PBEsol run on alpha-cristobalite SiO2 (101) surface carrying 4.9 × 10¹⁴ single silanols/cm², band of the Si-O stretch of OH bonded to Si (mixed with the motion of the slab's own bonds; the higher in wavenumber of 2 such; 2 modes per cell) at the reacting site after the step O-SiMe3* + ZrCl4 → O-ZrCl3* + SiMe3Cl (earlier: SiMe3(NMe2) binds at O-H and loses NMe2 as HNMe2), A_cell = 1.6 nm² (remark: not checked against measurements; the product may have lower forms; rough, from few k-points) finished: in-plane IR intensity per cell (x + y) = 200 km/mol
optB88-vdW//rev-vdW-DF2 run on CH3I(ads) → CH3(ads) + I(ads) on CoSi2(110) with mixed Co/Si termination (remark: the same calculation in rev-vdW-DF2 missed its lab check) finished: energy barrier for the surface reaction from the adsorbed initial state = 0.90 eV, transition-state energy referenced to the vapor-phase reactant = 0.03 eV
HSE06 on r²SCAN geometries run on amorphous In-Ga mixed oxide with a molar In-to-Ga ratio of 1:5, O atom (bonded to 3 Ga; 2.95 Å from the defect) at interstitial H (charge +1; as a hydroxyl; nearest metals Ga at 2.4 Å, Ga at 2.5 Å, Ga at 2.6 Å, In at 2.8 Å and Ga at 2.8 Å) (remark: such values missed their lab check; a learned potential made the glass) finished: ¹⁷O quadrupole coupling constant (C_Q) = 5.65 MHz
HSE06 on r²SCAN geometries run on amorphous indium gallium zinc oxide with an atomic ratio of In:Ga:Zn = 1:2:1, O atom (bonded to 1 In, 1 Ga and 1 Zn; 2.97 Å from the defect) at interstitial H (charge +1; as a hydroxyl; nearest metals Zn at 2.3 Å, In at 2.4 Å, Ga at 2.6 Å, In at 2.6 Å and Ga at 2.8 Å) (remark: such values missed their lab check; a learned potential made the glass) finished: ¹⁷O quadrupole coupling constant (C_Q) = 4.81 MHz
r²SCAN+rVV10 on rev-vdW-DF2 geometries run on bare Cu(110) substrate, ordered monolayer of the carboxylic acid C7H6O2 (R-COOH → RCOO* + ½ H2, R = phenyl), surface density 4.46 molecules per nm², 2 in each cell (remark: not checked against measurements; a thicker slab binds a little more weakly) finished: energy change per molecule on reaction of the gas with the uncoated surface (negative if energy is released) = -1.81 eV
DD-r²SCAN run on zircon-type ZrSiO4, N on the O site adjacent to La on the Zr site, charge-state-specific ground-state geometry (remark: the pair may not be bound; the supercell may bias an open shell's anisotropy; not checked against measurements) finished: min eig(Pij), elastic dipole tensor, q = -1, EF − E_VBM = 0 (positive for expansion) = 27.0 eV, middle eigenvalue of the elastic dipole tensor, charge state -1, EF at the valence band maximum (positive for lattice expansion) = 29.7 eV, highest principal component of the elastic dipole tensor, P_max (charge state -1, Fermi level at the valence band maximum, positive for expansion of the host) = 32.1 eV
HISS run on S on Si's site with added H near the interface of SiO2 on Si0.75Ge0.25(001) strained to Si, 3.9 Å into the Si0.75Ge0.25 from interface 1 (remark: one site in one model; the same calculation in HSE06 missed its lab check) finished: Et − Ev (+1/0), Si0.75Ge0.25 = 1.00 eV
r²SCAN-D4/SMD//B3LYP-D4 run on aqueous cleavage of the Si-Si bond of SiH(NH2)2-SiH3 (a cluster model of silicon-rich nitride) by F⁻, 3 extra explicit H2O, [etchant] = 1 M, associative pathway (remark: this method missed its lab check; the change with temperature is unreliable) finished: log10 of the Eyring rate constant per bond (s⁻¹) at 80 °C and 1 M etchant = 3.7
harmonic transition-state theory on rev-vdW-DF2 run on the reaction TaCp2(NH)* + H* → TaCp(NH)* + CpH* on N-terminated ε-TaN(10-11) (remark: this method missed its lab check on barriers; the barrier may be far too high, as the path may not begin at the reactant's lowest pose; the path's real top is probably higher; only an estimate, as no saddle converged) finished: lg(kf/s⁻¹) at 200 °C, site-normalised, unit coverages = -8.7, lg(kf/s⁻¹) at 300 °C, site-normalised, unit coverages = -4.3, lg(kf/s⁻¹) at 400 °C, site-normalised, unit coverages = -1.2, 300 °C reverse rate constant per site at unit coverages, log10(k/s⁻¹) = -4.6
r2SCAN run on polar orthorhombic (Pca21) ZrO2 with Sc on 3.12% of the cation sites and H on 1.56% of the anion sites, zero stress, single Zr31ScO63H SQS, single domain, axis 1 ∥ long axis, axis 3 ∥ P (fluorite reference) (remark: not checked against measurements) finished: piezoelectric charge constant d33 = -1.7 pm/V, piezoelectric charge constant d31 = -3.6 pm/V, piezoelectric charge constant d32 = -3.0 pm/V, piezoelectric charge constant d15 = -3.6 pm/V, piezoelectric charge constant d24 = 8.2 pm/V, effective piezoelectric coefficient d33,f of a clamped film along c = -3.65 pm/V
r²SCAN on HSE06 geometries run on β-gallium sesquioxide (C2/m), Li on the Ga site adjacent to F on the O site, charge +2, spin 3/2, on the Ga site with 4 O at a mean 1.84 Å and the O site with 4 Ga at a mean 2.01 Å, about Cs symmetry, nucleus: O with 3 Ga at 1.86 to 1.97 Å, 4.91 Å from the atom with the most spin, mean of 2 alike (remark: the ground state is unsure) finished: eQV_zz/h at the ¹⁷O nucleus = 2.71 MHz, Voronoi spin population of the atom = 0.166 electrons
r²SCAN+rVV10 run on isolated Al adatom on Al(111) with in-surface Au at a concentration of 1/4 ML (remark: the added element's arrangement is assumed) finished: place-exchange energy with a surface atom = -0.043 eV
rev-vdW-DF2 run on CH2CHC* → CHCHC* + H* on Rh(100) (remark: not checked against measurements) finished: ΔEr (each adsorbed species calculated separately) = 0.15 eV
HSE06 run on corundum (aluminum(III) oxide), Zn on the Al site adjacent to Mg on the Al site, charge -1, spin 1/2, about C1 symmetry, nucleus: Mg with 6 O at 1.93 to 2.09 Å, part of the defect, 1.98 Å from the atom with the most spin (remark: HSE06, which gave the structure, may spread the hole too far; the sign means little, as η is near 1) finished: magnesium-25 quadrupole coupling constant eQV_zz/h = 4.23 MHz, EFG asymmetry parameter η = 0.94
RPBE run on a Si dangling bond (backed by three Si) near the interface of HfSiO4 on Si(001), 0.5 Å into the Si from interface 2, the lower (001) face of Si against HfSiO4, total charge 0, reaction: Si• + HCl → Si-Cl + H (remark: one path at one site in one model; the released atom ends up bonded, not free; not checked against measurements) finished: ΔEIS vs. DB⁰ + HCl(g) = 0.94 eV, final-state energy, EFS, with the bare neutral dangling bond and HCl in the gas phase as the energy zero = -0.22 eV
r2SCAN run on molybdenum (Im-3m), C-P pair (interstitial C and P on Mo's site), 108-site supercell, pair distance 2.76 Å, no shared host neighbors, C coordinated to 5 Mo finished: distance of the phosphorus atom from its nominal lattice position = 0.39 Å
HSE06 (partly with r²SCAN force constants) + T-matrix and Boltzmann transport run on ZnInGaO4 (R3m), Mn on Zn's site, ordered model, charge +3, 2 unpaired electrons, no free-carrier scattering, averaged over directions (remark: the same calculation in r2SCAN missed its lab check on dopants that give free carriers; the defect's scattering is probably a little low; leaves out scattering by the defect's spin or reorientation; the real, disordered material conducts heat much less well) finished: critical defect concentration for a 10% drop in κL at room temperature = 1.2e+19 per cm³, critical defect concentration for a 50% drop in κL at room temperature = 2.8e+20 per cm³
r²SCAN ΔSCF on r²SCAN+rVV10 geometries run on bare β-Si3N4(0001), C atom (bonded to 3 H and C; 3.5 Å above the adsorbate-free surface's top heavy atom; one of 3 alike) of intact adsorbed SiH2(NEt2)2, coverage 0.67 per nm² (remark: its lab check passed, but had no case like this; the surface is metastable, as it has a lower form; partly dissociated, with a bond stretched by over 18%; at best metastable, as a reacted form is lower) finished: BE(C 1s) relative to E_vac of the surface prior to adsorption (single-line experimental calibration) = 290.81 eV
r²SCAN+rVV10 on rev-vdW-DF2 geometries run on bare WC(0001), ending in W, ordered monolayer of the phosphonic acid C12H27O3P (R-PO(OH)2 → RPO3H* + ½ H2, R = dodecyl), surface density 3.9 molecules per nm², 2 in each cell (remark: not checked against measurements) finished: energy change per molecule on reaction of the gas with the uncoated surface (negative if energy is released) = -3.71 eV, work function of the surface without the monolayer = 5.15 eV
HSE06 ΔSCF on r²SCAN+rVV10 geometries run on hydroxylated anatase TiO2(001) at a terminal OH coverage of 4.7 nm⁻², surface Ti atom (bonded to 5 O, and to N of the adsorbate; 1.5 Å below the adsorbate-free surface's top heavy atom) beside intact adsorbed trimethyl(pyrrolidino)silane, 0.78 nm⁻² coverage (remark: its lab check passed, but had no case like this; the real surface's full reconstruction is left out; its calibration, in a metal, may not carry over; at best metastable, as a reacted form is lower; less sure for a transition metal in a compound) finished: BE(Ti 2p3/2) relative to E_vac of the surface prior to adsorption (single-line experimental calibration) = 463.59 eV
DD-RSH-CAM run on Ge4SeS3 (P-1), interstitial Mo, chemically ordered alloy (remark: a lower state may be missing; less sure for a partly filled d or f shell; a charge may not be stable; this method missed its lab check) finished: E(+4/+3) - E_VBM = 0.07 eV, E_CBM - E(+4/+3) = 1.50 eV, E(-2/-4) - E_VBM = 1.49 eV, E_CBM - E(-2/-4) = 0.08 eV
HSE06 ΔSCF on r²SCAN geometries run on amorphous Ga-Zn oxide (Ga:Zn = 1:2), O atom (of a hydroxyl; neighbours Ga at 1.88 Å (which has 4 O), Zn at 1.96 Å (4 O); H at 0.993 Å; 0.99 Å from the defect) at interstitial H (charge +1; as a hydroxyl; nearest metals Zn at 2.4 Å, Ga at 2.4 Å, Zn at 2.5 Å, Zn at 2.7 Å and Ga at 2.9 Å) (remark: a learned potential made the glass; without the cell's charged background, about 0.2 eV higher per unit of positive charge) finished: EB(O 1s) − ⟨EB(O 1s, defect-free film)⟩ = 0.97 eV
r²SCAN+rVV10 run on zincblende ZnS(110) surface with one H2S adsorbed per surface Zn atom and 1/3 of the molecules dissociated to SH + H, band of the S-H stretch of weakly hydrogen-bonded SH2 bonded to Zn (the 3rd highest in wavenumber of 3 such; 2 modes per cell) at the reacting site before the step S-H* + SiMe3(NMe2) → S-SiMe3* + HNMe2, A_cell = 1.2 nm² (remark: not checked against measurements) finished: IR band intensity per simulation cell (electric field along the surface normal) = 0.5 km/mol
r²SCAN molecular dynamics run on (111)-oriented Si slab with each top Si atom singly terminated by H, one impact of a neutral 25 eV Ar atom, incident along the surface normal, on a trajectory passing 1.72 Å from the H atom 1.5 Å above the top and 1.72 Å from the Si atom at the top, substrate at 0 K, depth measured down from the topmost host atom, negative above it (remark: one trajectory, not a mean) finished: instantaneous depth of the bombarding particle 1.2 fs into the trajectory = -3.92 Å, instantaneous depth of the bombarding particle 7.1 fs into the trajectory = -3.27 Å, instantaneous depth of the bombarding particle 13 fs into the trajectory = -2.62 Å, instantaneous depth of the bombarding particle 19 fs into the trajectory = -1.98 Å, instantaneous depth of the bombarding particle 25.1 fs into the trajectory = -1.34 Å, instantaneous depth of the bombarding particle 31.4 fs into the trajectory = -0.73 Å